First-principles data

Crystal & Space group & Case & Functional & Remark & Result \\
\hline
GaN & P6₃mc, hexagonal & substitutional Sn on the Ga site at a pure-edge threading dislocation (b = a), Burgers vector 1/3⟨11-20⟩, line along [0001], glide plane (1-100), core structure: 5/7 ring, one defect per 10.4 Å of line & r2SCAN meta-GGA & this method missed its lab check in Si & Eb to the dislocation (Eb > 0 attractive), EF − E_VBM = 1.14 eV 0.60 eV; Eb to the dislocation (Eb > 0 attractive), EF − E_VBM = 1.99 eV 1.32 eV \\
fluorinated monoclinic HfO2(-111), with 18.3 F per nm² & - & recoil ejection of F from the surface, kick along the outward normal to the F atom, which has 2 F-Hf bonds to the surface and lies 0.78 Å below the highest atom, 1.31 nm² cell at 0 K & r2SCAN meta-GGA & - & mean length of its F-Hf bonds to the surface (before the kick) 2.18 Å; pre-kick Bader charge of the kicked F -0.70 e; average QTAIM charge of the Hf atoms directly bonded to it before the impulse 2.71 e \\
amorphous 2:1:1 indium-gallium-zinc oxide & - & O atom (bonded to 3 In and 1 Zn; 3.59 Å from the defect) at an O vacancy (charge 0; the missing O was bonded to 2 In and 2 Zn; nearest metals Zn at 1.6 Å, Zn at 1.9 Å, In at 2.1 Å, In at 2.5 Å and Ga at 3.4 Å) & r2SCAN meta-GGA & not checked against measurements; a learned potential made the glass; with the core hole its sign may differ & initial-state O 1s binding energy relative to the average for oxygen in the defect-free film 0.78 eV; initial-state ΔBE(O 1s) vs. the same atom without the defect -0.24 eV \\
the aqueous reaction H2O2 + GeH2F(GeH3) → H2O + GeH2F(OGeH3) & - & undissociated molecules at 1 mol/L in pure water, no explicit solvent & r2SCAN-D4/SMD//B3LYP-D4 & checked against only a few measurements & ΔrG(25 °C) -361.1 kJ mol⁻¹ \\
reaction [Cd(H₂O)₇]²⁺ + C₆H₄O₂²⁻ ⇌ [Cd(C₆H₄O₂)(H₂O)₃] + 4 H₂O in aqueous solution & - & ligand, in any protonation state: catecholate & r2SCAN-D4/SMD//B3LYP-D4 with 12 explicit outer waters & the same calculation in ωB97M-V/SMD missed its lab check; the method's mean absolute error on like measurements is 1.9 log units & common logarithm of the equilibrium binding constant at 25 °C 10.7 \\
YFCl⁺ + Cl + 2e⁻ channel in electron ionization of gaseous YFCl₂ & - & - & r2SCAN-D4//ωB97X-D3(BJ) & not checked against measurements & thermochemical threshold at 0 K 11.77 eV \\
additional F atom in a-Ti₄₂Si₈N₅₀ & - & in one cell, at the most stable site, with nearby atoms Ti 2.08, Ti 2.30, Ti 2.31, Ti 2.52 Å away, without zero-point energy & r2SCAN meta-GGA & not checked against measurements; a learned potential made the glass & absorption energy per atom at the most stable site relative to F₂ gas -4.86 eV \\
amorphous 1:3:6 indium-gallium-zinc oxide & - & O atom (bonded to 2 Ga and 1 Zn; 3.08 Å from the defect) at an O vacancy holding one H (charge +1; as H on metal; the missing O was bonded to 1 Ga and 3 Zn; nearest metals Ga at 1.7 Å, Zn at 2.1 Å, Zn at 2.4 Å, Zn at 2.8 Å and Zn at 3.3 Å) & r2SCAN meta-GGA & not checked against measurements; a learned potential made the glass; without the cell's charged background, about 0.2 eV higher per unit of positive charge; with the core hole its sign may differ & initial-state O 1s binding energy relative to the average for oxygen in the defect-free film 0.14 eV; initial-state ΔBE(O 1s) vs. the same atom without the defect 0.13 eV \\
rock-salt MgO & - & scandium atom occupying a magnesium lattice site (ScMg), in its lowest form at each charge & HSE06 hybrid DFT & not checked against measurements & relaxation volume of the defect with charge 0 6.3 Å3 \\
missing O atom with 2 F atoms added, near the boundary of amorphous Al₂O₃ on amorphous InGaZnO₄ & - & 6.4 Å into the amorphous InGaZnO4 from interface 1 & HSE06 hybrid DFT & one site in one model; shallow levels aren't counted & stable charge state q for any EF in the a-InGaZnO₄ gap 0.00 e \\
α-cristobalite SiO₂(101) slab with a surface concentration of 4.9 F atoms per nm² & - & ligand transfer F* + SiCl(CH3)3 → Cl* + SiF(CH3)3, which hands Cl to a top Si atom (originally bonded to 3 O and 1 F), 1.63 nm² cell & r2SCAN+rVV10 & this method missed its lab check on barriers & intrinsic activation energy (relative to the adsorbed reactant) 1.93 eV; transition state energy with respect to the separated reactants 1.49 eV; transition-state energy relative to the adsorbed products 1.69 eV; overall barrier including desorption (largest rise from any state to a later one) 1.93 eV \\
dissociation of adsorbed CNH₂ to adsorbed NH₂ and C on the Rh(111) surface with atomic carbon preadsorbed at a coverage of 4.0 nm⁻² & - & 1.01 nm² cell & rev-vdW-DF2 & not checked against measurements & reaction energy at infinite separation of the adsorbed species 0.93 eV \\